DFT results

wurtzite indium(III) arsenide in P63mc, #186, substitutional Pb impurity at the In site, 1 in every 24 substituted | SCAN+rVV10 (remark: doubtful) | net spin moment of the cell: 0.250 μB | largest spin moment on one atom: 0.027 μB